Compound, Symmetry, System, Functional, Remark, Result
hydroxylated α-Al2O3(0001) surface with 15.3 bridging OH groups per nm², -, "band of the scissor of CH2 bonded to C and Si (one mode per cell) at the reacting site after the step O-H* + Si(nPr)Cl3 → O-Si(nPr)Cl2* + HCl, 1.4 nm² per periodic cell", r2SCAN+rVV10, not checked against measurements; the product may have lower forms, infrared intensity per cell for polarization perpendicular to the surface 1.3 km/mol
BAs, "F-43m, No. 216", "under (001)[110] shear, all other stress components relaxed", DFT-r2SCAN, -, deformation energy (21% strain in shear) 270.9 meV atom⁻¹; deformation energy (24.5% strain in shear) 354.6 meV atom⁻¹; deformation energy (26.2% strain in shear) 396.7 meV atom⁻¹; deformation energy (26.7% strain in shear) 407.7 meV atom⁻¹; deformation energy (27.1% strain in shear) 416.7 meV atom⁻¹; deformation energy (27.6% strain in shear) 426.6 meV atom⁻¹
HfN, "Fm-3m, No. 225", "free-standing [100] nanowire (d = 0.44 nm), 6-atom Hf3N3 repeat unit", RPBE on rescaled r2SCAN geometries, "this method missed its lab check on elements' work functions; run without spin, though it may be magnetic", work function 2.59 eV
a Si dangling bond (backed by three C) near the interface of Al2O3 on 4H-SiC(0001), -, "0.9 Å into the 4H-SiC from interface 1, the Si face, (0001), of 4H-SiC against Al2O3, total charge 0, reaction: Si-H → bare Si + H on a nearby anion", RPBE + transition-state theory with a kT/h prefactor, one path at one site in one model; the same calculation in HSE06 missed its lab check, "log10(k_forward [s⁻¹]), ZPE included, at 125 °C -14.3; log10(k_forward [s⁻¹]), ZPE included, at 400 °C -3.0"
H at an interstitial site in amorphous In-Ti oxide (In:Ti = 5:1 at. ratio), -, "structure 4, 155 atoms per cell", HISS + transition-state theory with r2SCAN prefactors, "a learned potential made the glass; the activation energy is too high, to judge by measurements on In-Ga-Zn oxides", "activation energy of the defect's diffusivity at charge +1, 100 to 400 °C 1.01 eV; log₁₀(D₀ / cm² s⁻¹) for charge state +1, 100–400 °C -1.5"
a bilayer of GaSe-type In2SSe (S-In-In-Se from the bottom) in AbbA BaaB stacking, -, "sites lettered from the bottom, anions in capitals", r2SCAN+rVV10, not checked against measurements, "valence-band maximum (VBM) energy referenced to the upper vacuum level, at a fraction 0.19 of the path from Γ to K -6.017 eV; proportion of the valence-band-edge state localised in layer 1 from the bottom 59 %; proportion of the valence-band-edge state localised in layer 2 from the bottom 41 %; vacuum-aligned CBM at the Gamma point (top-side vacuum reference) -4.348 eV; layer-projected weight of the conduction band minimum (CBM) on layer 1 from the bottom 37 %; layer-projected weight of the conduction band minimum (CBM) on layer 2 from the bottom 63 %"
"co-substituted orthorhombic HfO2 (space group Pbcn, No. 60) with 6.25% Sc occupancy of the cation sites and 3.12% H occupancy of the anion sites", -, "zero stress, one Hf30Sc2O62H2 special quasirandom structure (SQS)", DFT (LDA), not checked against measurements, calculated bandgap energy (counting any defect levels) 4.6 eV
beta-Ga2O3, -, "Bi_Ga center, 6-coordinate Ga site, mean Ga–O bond length 2.00 Å, spin-only moments 1 μB (charge +1) and 0 μB (charge 0)", HISS + one-dimensional multiphonon theory with HSE06 coupling, "the host also self-traps holes; such values missed their lab check badly, and real capture can be far faster", "direct NMP hole capture cross section, 300 K, charge state 0 6.8e-23 cm²"
"hydroxylated m-ZrO2 ((-111)) with surface densities of 2.3 terminal OH, 2.3 bridging OH and 2.3 H2O per nm²", -, "reaction O-H* + ZnEt2 → O-ZnEt* + C2H6 (first ligand exchange), in-plane supercell area 1.33 nm²", ωB97M-V//r2SCAN+rVV10, not checked against measurements, "adsorption energy prior to reaction, negative for binding -1.07 eV; best-site reaction energy including product desorption, from separated reactants to separated products (best of the sites found) -2.00 eV"
ordered Mg0.125Zn0.875Se, "F-43m, No. 216", "Mo_Zn center, ordered compound, not a random alloy, Wyckoff site 4b, 4 × Se at d_avg = 2.47 Å", DFT-HSE06, -, highest stable charge state 2 e
4H-SiC, -, "Ga_Si-Si_C pair, 4H polytype, charge 0, spin 1/2, on the hexagonal site of Si and the quasi-cubic site of C, about Cs symmetry, nucleus: Ga with 3 C at 1.95 to 1.96 Å and 1 Si at 2.29 Å, part of the defect, 2.29 Å from the atom with the most spin", PBEsol on HSE06 geometries, a mean over unlike nuclei or directions; the isotropic part lacks core polarization, "A_iso(⁶⁹Ga) -18.1 MHz; b(⁶⁹Ga) (axial hf term, A∥ = a + 2b) 66.1 MHz"
2H-MoSe2 (P63/mmc) with Sb on 6.25% of the Se sites (2.0×10²¹ cm⁻³), -, "bulk layered crystal, periodic array of neutral dopants, at the undoped r2SCAN+rVV10 lattice, no spin-orbit coupling", r2SCAN on r2SCAN+rVV10 geometries, the same calculation in HSE06 missed its lab check; the sampled k-points may miss some valleys, optical mass of the pristine host at the same hole density with compensating jellium 1.07 m_e; unscreened plasma energy of the pristine host with as many holes and a uniform compensating background charge 1.61 eV
"aqueous conversion of [Ba(C2HO4)(H2O)7]⁺ (tricapped trigonal prismatic, singlet, ligand bound by 2 carboxyl O, protonated at carboxyl O) to [Ba(C2HO4)(H2O)8]⁺ (tricapped trigonal prismatic, singlet, ligand bound by 1 carboxyl O, protonated at carboxyl O)", -, "balanced by liquid water; ligand, in any protonation state: oxalate", ωB97M-V/SMD//B3LYP-D4 with no outer waters, not checked against measurements, standard ΔG at 25 °C 20.4 kJ/mol
ferroelectric orthorhombic HfO2, -, "F_O-Sc_Hf pair, charge +1, spin 1/2, on the O site with 3 Hf at a mean 2.10 Å, about C1 symmetry, nucleus: Hf with 7 O at 2.09 to 2.21 Å, 2.14 Å from the atom with the most spin", DD-PBE0 on HSE06 geometries, "a lower, rearranged state exists; the electron may be partly the host's own", N↑ − N↓ in the atom's Voronoi cell -0.012 electrons
amorphous oxide of In and Ga in the atomic ratio 2:1, -, "O atom (neighbours Ga at 1.89 Å (which has 4 O), In at 2.25 Å (6 O), In at 2.26 Å (6 O), In at 2.36 Å (6 O)), quenched sample no. 8, free of defects, convolved with a 1 eV broadening function, energies calibrated on the observed peak of ZnO", r2SCAN with a full core hole, such values missed their lab check; a learned potential made the glass, X-ray absorption onset E_onset at the O K edge (0.25 Mb criterion) 532.24 eV; O K-edge absorption centroid position in the 528–548 eV window 537.83 eV; energy of the 1st of 3 peaks in the oxygen K-edge X-ray absorption spectrum 533.9 eV; energy of the 2nd of 3 peaks in the O K-edge XANES 536.6 eV; O K-edge XANES peak position (peak 3 of 3) 538.2 eV
wurtzite AlN, -, "Au_Al center, net charge -2 e", r2SCAN + T-matrix, "not checked against measurements; the defect's scattering is probably a little low; a charged defect's resonance can depend on the cell's size; rough, as an atom is too loosely held to be harmonic", "f_res,min from the phonon scattering phase shifts, sharp or broad resonance 0.90 THz"
PtAl2, "Fm-3m, No. 225", "fluorite structure, hydrostatically stretched to 2 GPa tension then sheared on (001) along [110], all other stresses relaxed, zero strain and stress at the stretched state", RPBE, past the first instability in r2SCAN, τ_true at shear strain γ = 35% 10.8 GPa; τ_true at shear strain γ = 38.5% 12.2 GPa; τ_true at shear strain γ = 40.2% 12.7 GPa; τ_true at shear strain γ = 42% 12.7 GPa; τ_true at shear strain γ = 43.8% 12.3 GPa; τ_true at shear strain γ = 45.5% 11.5 GPa
AlAs (F-43m) with Mg on 1.56% of the Al sites (3.4×10²⁰ cm⁻³), -, "periodic array of neutral dopants, at the undoped r2SCAN lattice, no spin-orbit coupling", TASK on r2SCAN geometries, the same calculation in HSE06 missed its lab check, rigid-band m*_opt of the dopant-free host at matched hole concentration 0.539 m_e; unscreened free-carrier plasma energy from rigid emptying of the undoped host's valence bands to the same hole concentration 0.934 eV
amorphous Ga-Zn oxide (Ga:Zn = 2:1), -, "O atom (neighbours Ga at 1.83 Å (which has 4 O), Ga at 1.85 Å (5 O), Ga at 1.98 Å (4 O); 2.53 Å from the defect) at interstitial H (charge -1; as H on metal; nearest metals Ga at 1.6 Å, Ga at 2.5 Å, Zn at 2.6 Å, Ga at 2.9 Å and Ga at 3.1 Å)", r2SCAN ΔSCF, "not checked against measurements; a learned potential made the glass; usually not the lowest form at this charge; without the cell's charged background, about 0.2 eV higher per unit of positive charge", O 1s BE shift vs. mean O BE of the defect-free film -0.16 eV
HfO2 (polar orthorhombic Pca2₁) doped with Sc on 6.25% of the cation sublattice and charge-balanced by vacancies on 1.56% of O sites, -, "epitaxially strained to the (001) plane of the polar phase at -1% biaxial strain, in its own lowest-energy orientation, single Hf30Sc2O63 SQS", r2SCAN+rVV10, -, effective coordination number of Sc 6.3; average bond length lav of Sc 2.127 angstrom; effective coordination number of Hf 6.7; average bond length lav of Hf 2.120 angstrom; effective coordination number of O 3.4; average bond length lav of O 2.119 angstrom
MoC, "P-6m2, No. 187", "Cr diffusion via vacancies, Mo-site substitutional–vacancy pair, vacancy also on the Mo site", RPBE on r2SCAN geometries, the same calculation in r2SCAN missed its lab check, activation energy of diffusion at a fixed vacancy concentration 2.89 eV
Ti, "P6_3/mmc, No. 194", "A-B-A-B sequence of close-packed steps on the (0001)-oriented surface, 1 ML high, unreconstructed", LDA on rescaled PBEsol geometries, the same calculation in r2SCAN+rVV10 missed its lab check, step formation energy β per unit length extrapolated to infinite terrace width from 5.0–13.8 Å wide terraces 83.8 meV/Å
h-BN, "P6_3/mmc, No. 194", "Al_B-Be_B pair, at the measured lattice, charge -1, atom: N with 2 B at 1.44 to 1.67 Å, 1 Be at 1.62 Å and 1 Al at 1.77 Å, part of the defect", HSE06 ΔSCF on r2SCAN geometries, such values missed their lab check, binding-energy shift of the N 1s photoemission peak from its position in the defect-free material -1.90 eV
W, "Im-3m, No. 229", "ledge along [0-11] characteristic of vicinal planes tilted towards (100) from the (211) face, vicinal model: unreconstructed (311), single-height steps, terrace width = 7.3 Å", r2SCAN+rVV10 on rescaled PBEsol geometries, "this method missed its lab check; depends on the convention for the terraces' area, here their perpendicular projection", step energy per repeat unit along the edge 682 meV; step formation energy β per unit length 152.3 meV/Å